3C-SiC crystal (F-43m) with 1.8×10²¹ indium atoms per cubic centimeter incorporated on 3.7% of its silicon sites, neutral dopants in a periodic supercell, undoped r2SCAN lattice parameters, without SOC by HSE06 on r2SCAN geometries (remark: not checked against measurements; its carriers are neither clearly free nor bound) → ΔE_CBM (doped minus undoped, host cores aligned) 0.105 eV, spectral weight PKm(k) of the conduction band edge state 97 %, CBM weight on In 3.6 %, exchange splitting of the conduction band minimum (minority minus majority spin) 0.005 eV
interstitial F at the Σ5(310)[001] STGB in CsCl-type NiAl, with 3.86 solute atoms per square nanometre by PBEsol + Landauer transport (remark: the same calculation in r2SCAN missed its lab check on pure metals' clean boundaries; the solute changed the boundary's structure) → impurity-induced excess boundary resistance (resistance × area) 0.551 fΩ m², resistance-area product 1.11 fΩ m², mean electron reflection probability 52.7 %, Landauer–Büttiker conductance per unit area 0.4756 ×10¹⁵ S/m²
Ga-O bond cleavage by HCl in aqueous solution in Ga(OH)2(H2O)-OIn(OH)2(H2O) (a cluster model for In, Ga, Zn or Sn oxides such as IGZO or ITO), 3 extra explicit H2O, [preassociated etchant] = 1 M, via initial coordination of the entering group to the metal by ωB97M-V/SMD//B3LYP-D4 (remark: this method missed its lab check; the change with temperature is unreliable; rough, as its top isn't a saddle; the metal has fewer neighbors than in many solids, so may react far more easily than its film; the metal may hold too few waters; ωB97M-V's barriers on metals are below measured ones; forms with a further bridge, which can be much lower, were left out) → ΔG‡ at 80 °C (maximum rise in G from the reactants or any prior minimum) 33.7 kJ mol⁻¹, log10 k (Eyring, per bond, k in s⁻¹, 80 °C, 1 M preassociated etchant) 7.9
amorphous multicomponent oxide with In, Ga and Zn cations in a mole ratio of 1:1:4, Zn atom (bonded to 5 O; 3.96 Å from the defect) at interstitial H (charge +1; as a hydroxyl; nearest metals In at 2.5 Å, Zn at 2.5 Å, Zn at 2.5 Å, Zn at 2.7 Å and In at 2.8 Å) by LAK on r2SCAN geometries (remark: such values missed their lab check; a learned potential made the glass; includes a lasting rearrangement of the glass) → ⁶⁷Zn NQCC (C_Q) 16.0 MHz